Computed values

Within r2SCAN+U, Ba2Cu2F7 (barium copper fluoride) [P-1] is found to have a site-resolved magnetic moment (Cu) of 0.41 μB. NaPb2PuO6 (sodium lead plutonium oxide) [R3] was studied in r²SCAN, where its site-resolved magnetic moment (Pu) equals 1.18 μB. intermetallic Mg2Co3Ga [P63/mmc] was studied in r²SCAN, where its site-resolved magnetic moment (Mg) equals -0.07 μB, its site-resolved magnetic moment (Co) equals 1.61 μB and its site-resolved magnetic moment (Ga) equals -0.03 μB. Within r2SCAN+rVV10, CePaTe4 [Imm2] is found to have a site-resolved magnetic moment (Ce) of 1.04 μB and a site-resolved magnetic moment (Pa) of 0.84 μB. Within r²SCAN, BaRhPtSn2 [P4/nmm] is found to have a site-resolved magnetic moment (Rh) of 0.11 μB. MnSc2PuO8 (manganese scandium plutonium oxide) [Cmmm] was studied in r²SCAN, where its site-resolved magnetic moment (Mn) equals 2.48 μB and its site-resolved magnetic moment (Pu) equals 2.15 μB. Within r2SCAN+U, La3Mn4AmO12 (lanthanum manganese americium oxide) [Pm] is found to have a site-resolved magnetic moment (Am) of -5.43 μB. intermetallic Ca2LaPd [Pnma] was studied in r²SCAN, where its site-resolved magnetic moment (La) equals 0.10 μB. Within r²SCAN, intermetallic Mg15Mn [P-6m2] is found to have a site-resolved magnetic moment (Mn) of 4.30 μB. intermetallic MgCoPd6 [P4/mmm] was studied in r²SCAN, where its site-resolved magnetic moment (Co) equals 2.31 μB. Within r²SCAN, intermetallic Ta5Co [Cmmm] is found to have a site-resolved magnetic moment (Co) of 1.49 μB. (O2)AuF6 [P-1] was studied in r2SCAN+rVV10, where its site-resolved magnetic moment (O) equals 0.29 μB.